Simulation summary

| Crystal | Case | Theory | Remark | Standard Gibbs energy change at 25 °C [kJ/mol] |
|---|---|---|---|---|
| aqueous conversion of [Ta(C6H5O)(OH)5]⁻ (octahedral, singlet, ligand bound by 1 phenolic O) to [TaO(C6H5O)(OH)3]⁻ (square pyramidal, singlet, ligand bound by 1 phenolic O) | balanced by liquid water; ligand, in any protonation state: phenolate | PBE0-D3(BJ)/SMD//B3LYP-D4 with no outer waters | not checked against measurements | -3.3 |
| aqueous conversion of [Zn(C4H13N3)(H2O)3]²⁺ (octahedral, singlet, ligand bound by 3 amine N) to [Zn(C4H13N3)(H2O)2]²⁺ (trigonal bipyramidal, singlet, ligand bound by 3 amine N) | balanced by liquid water; ligand, in any protonation state: diethylenetriamine | r2SCAN-D4/SMD//B3LYP-D4 with no outer waters | not checked against measurements | -9.1 |
| the aqueous conversion of [Cd(C2O4)(OH)(H2O)2]⁻ (distorted trigonal bipyramidal, singlet, ligand bound by 2 carboxyl O) to [Cd(C2O4)(OH)(H2O)]⁻ (tetrahedral, singlet, ligand bound by 2 carboxyl O) | balanced by liquid water; ligand, in any protonation state: oxalate | ωB97M-V/SMD//B3LYP-D4 with no outer waters | not checked against measurements | 2.9 |
| aqueous conversion of [Hf(C3H4O3)(H2O)6]²⁺ (dodecahedral, singlet, ligand bound by 1 alcohol O and 1 carboxyl O) to [Hf(C3H5O3)(OH)(H2O)5]²⁺ (dodecahedral, singlet, ligand bound by 1 alcohol OH and 1 carboxyl O, protonated at coordinated alcohol O) | balanced by liquid water; ligand, in any protonation state: L-lactate | r2SCAN-D4/SMD//B3LYP-D4 with no outer waters | not checked against measurements | 6.6 |
| aqueous conversion of [Ce(C2H3O2)3(H2O)4] (distorted tricapped trigonal prismatic, doublet, ligand bound by 5 carboxyl O) to [Ce(C2H3O2)3(H2O)5] (square antiprismatic, doublet, ligand bound by 3 carboxyl O) | balanced by liquid water; ligand, in any protonation state: acetate | r2SCAN-D4/SMD//B3LYP-D4 with no outer waters | not checked against measurements; Ce's f orbital was held fixed, which can move it by several kJ/mol | 6.5 |
| aqueous conversion of [V(C2H5O7P2)(OH)(H2O)3]⁻ (octahedral, triplet, ligand bound by 2 phosphoryl O, protonated at alcohol O and phosphoryl O) to [V(C2H5O7P2)(OH)(H2O)2]⁻ (octahedral, triplet, ligand bound by 3 phosphoryl O, protonated at alcohol O and phosphoryl O) | balanced by liquid water; ligand, in any protonation state: 1-hydroxyethane-1,1-diphosphonate | ωB97M-V/SMD//B3LYP-D4 with no outer waters | not checked against measurements | 3.6 |
| aqueous conversion of [As(C2O4)(OH)2]⁻ (seesaw, singlet, ligand bound by 2 carboxyl O) to [As(C2O4)(OH)2]⁻ (trigonal pyramidal, singlet, ligand bound by 1 carboxyl O) | ligand, in any protonation state: oxalate | PBE0-D3(BJ)/SMD//B3LYP-D4 with no outer waters | not checked against measurements | 2.7 |
| aqueous conversion of [Co(C6H5N3)(OH)(H2O)4]²⁺ (octahedral, singlet, ligand bound by 1 ring N, protonated at ring N) to [Co(C6H4N3)(H2O)5]²⁺ (octahedral, quintet, ligand bound by 1 ring N) | balanced by liquid water; ligand, in any protonation state: benzotriazole | ωB97M-V/SMD//B3LYP-D4 with 12 explicit outer waters and a learned potential's vibrations | not checked against measurements; unsure by about 10 kJ/mol | 33.0 |
| aqueous conversion of [Ba(C3H2O4)(OH)(H2O)5]⁻ (dodecahedral, singlet, ligand bound by 2 carboxyl O) to [Ba(C3H2O4)(OH)(H2O)4]⁻ (square antiprismatic, singlet, ligand bound by 3 carboxyl O) | balanced by liquid water; ligand, in any protonation state: malonate | ωB97M-V/SMD//B3LYP-D4 with 12 explicit outer waters and a learned potential's vibrations | not checked against measurements; unsure by about 10 kJ/mol; a species may have a lower form | 31.0 |
| aqueous conversion of [Co(C2H5O7P2)(H2O)3] (octahedral, quintet, ligand bound by 1 alcohol O and 2 phosphoryl O, protonated at phosphoryl O ×2) to [Co(C2H5O7P2)(H2O)4] (octahedral, quintet, ligand bound by 2 phosphoryl O, protonated at phosphoryl O ×2) | balanced by liquid water; ligand, in any protonation state: 1-hydroxyethane-1,1-diphosphonate | PBE0-D3(BJ)/SMD//B3LYP-D4 with no outer waters | not checked against measurements; a ligand is largely a radical, so the oxidation state is only formal | 11.3 |
| aqueous conversion of [Ce(C6H15NO3)(H2O)5]³⁺ (tricapped trigonal prismatic, doublet, ligand bound by 3 alcohol OH and 1 amine N, protonated at coordinated alcohol O ×3) to [Ce(C6H15NO3)(H2O)5]³⁺ (capped square antiprismatic, doublet, ligand bound by 3 alcohol OH and 1 amine N, protonated at coordinated alcohol O ×3) | ligand, in any protonation state: triethanolamine | ωB97M-V/SMD//B3LYP-D4 with 12 explicit outer waters and a learned potential's vibrations | not checked against measurements; unsure by about 10 kJ/mol | 20.0 |
| the aqueous conversion of [Hg(NH2OH)2(H2O)3]²⁺ (distorted square pyramidal, singlet, ligand bound by 2 amine N, protonated at O on N ×2) to [Hg(NH2OH)2(H2O)2]²⁺ (seesaw, singlet, ligand bound by 2 amine N, protonated at O on N ×2) | balanced by liquid water; ligand, in any protonation state: hydroxylamine | ωB97M-V/SMD//B3LYP-D4 with no outer waters | not checked against measurements | 6.0 |
| aqueous conversion of [Bi(CH3N5)(OH)2(H2O)3]⁺ (distorted octahedral, singlet, ligand bound by 1 ring N, protonated at ring N) to [Bi(CH3N5)(OH)2(H2O)2]⁺ (square pyramidal, singlet, ligand bound by 1 ring N, protonated at ring N) | balanced by liquid water; ligand, in any protonation state: 5-aminotetrazolate | LC-ωPBE-D3(BJ)/SMD//B3LYP-D4 with no outer waters | not checked against measurements | -14.1 |
| aqueous conversion of [TiO(C5H7O2)2(H2O)] (octahedral, singlet, ligand bound by 4 carbonyl O) to [TiO(C5H7O2)2] (square pyramidal, singlet, ligand bound by 4 carbonyl O) | balanced by liquid water; ligand, in any protonation state: acetylacetonate | ωB97M-V/SMD//B3LYP-D4 with 12 explicit outer waters and a learned potential's vibrations | not checked against measurements; unsure by about 10 kJ/mol | 11.0 |
| aqueous conversion of [La(C6H5O2)(H2O)8]²⁺ (tricapped trigonal prismatic, singlet, ligand bound by 1 phenolic O, protonated at phenolic O) to [La(C6H5O2)(H2O)7]²⁺ (square antiprismatic, singlet, ligand bound by 1 phenolic O, protonated at phenolic O) | balanced by liquid water; ligand, in any protonation state: catecholate | LC-ωPBE-D3(BJ)/SMD//B3LYP-D4 with no outer waters | not checked against measurements | -10.3 |
| aqueous conversion of [Bi(C2H3N3)2(H2O)6]³⁺ (square antiprismatic, singlet, ligand bound by 2 ring N, protonated at ring N ×2) to [Bi(C2H3N3)2(H2O)5]³⁺ (pentagonal bipyramidal, singlet, ligand bound by 2 ring N, protonated at ring N ×2) | balanced by liquid water; ligand, in any protonation state: 1,2,4-triazole | r2SCAN-D4/SMD//B3LYP-D4 with no outer waters | not checked against measurements | 9.9 |